Formula	System	Method	Remark	Initial-state In 1s core-level binding energy shift relative to the In average in the defect-free film [eV]	Initial-state ΔBE(In 1s) vs. the same atom without the defect [eV]
amorphous In-Ga oxide (In:Ga = 1:1)	In atom (bonded to 5 O; 2.80 Å from the defect) at interstitial H (charge +1; as a hydroxyl; nearest metals Ga at 2.4 Å, Ga at 2.7 Å, In at 2.8 Å, In at 2.8 Å and In at 2.8 Å)	DFT-r2SCAN	not checked against measurements; a learned potential made the glass; without the cell's charged background, about 0.2 eV higher per unit of positive charge; with the core hole its sign may differ	0.07	0.20
amorphous In-Zn-O with In:Zn = 5:1	In atom (bonded to 6 O; 2.78 Å from the defect) at interstitial H (charge +1; as a hydroxyl; nearest metals In at 2.5 Å, In at 2.6 Å, In at 2.7 Å, In at 2.8 Å and In at 3.2 Å)	DFT-r2SCAN	not checked against measurements; a learned potential made the glass; without the cell's charged background, about 0.2 eV higher per unit of positive charge; with the core hole its sign may differ	0.18	0.11
In-Ga-Zn oxide (amorphous, 10:1:1 metal atomic ratio)	In atom (bonded to 5 O; to 6 O without the defect; 2.17 Å from the defect) at an O vacancy (charge 0; the missing O was bonded to 3 In; nearest metals In at 2.1 Å, In at 2.2 Å, In at 2.8 Å, In at 3.6 Å and In at 3.6 Å)	DFT-r2SCAN	not checked against measurements; a learned potential made the glass; it may ionize in a larger cell; includes a lasting rearrangement of the glass; with the core hole its sign may differ	0.11	0.73
amorphous In-Ga-O with In:Ga = 1:5	In atom (bonded to 6 O; 3.89 Å from the defect) at an O vacancy (charge 0; the missing O was bonded to 1 In and 2 Ga; nearest metals Ga at 1.5 Å, Ga at 1.7 Å, In at 2.2 Å, Ga at 3.5 Å and Ga at 3.6 Å)	DFT-r2SCAN	not checked against measurements; a learned potential made the glass; with the core hole its sign may differ	-0.49	-0.05
In-Ga-Zn oxide (amorphous, 3:2:1 metal atomic ratio)	In atom (bonded to 6 O; 3.44 Å from the defect) at an O vacancy with one H 6.8 Å away (charge +1; as H on metal; the missing O was bonded to 2 In, 1 Ga and 1 Zn; the metals nearest to the vacant site are Zn at 1.9 Å, In at 1.9 Å, Ga at 2.3 Å, In at 2.5 Å and In at 3.4 Å)	DFT-r2SCAN	not checked against measurements; a learned potential made the glass; includes a lasting rearrangement of the glass; without the cell's charged background, about 0.2 eV higher per unit of positive charge; with the core hole its sign may differ	0.01	-0.05
amorphous In-Ga oxide (In:Ga = 2:1)	In atom (bonded to 5 O and 1 H; to 5 O without the defect; 1.55 Å from the defect) at an O vacancy holding one H (charge +1; as H on metal; the missing O was bonded to 1 In and 2 Ga; nearest metals In at 1.6 Å, Ga at 1.9 Å, Ga at 3.2 Å, In at 3.2 Å and Ga at 3.3 Å)	DFT-r2SCAN	not checked against measurements; a learned potential made the glass; includes a lasting rearrangement of the glass; without the cell's charged background, about 0.2 eV higher per unit of positive charge; with the core hole its sign may differ	0.74	0.36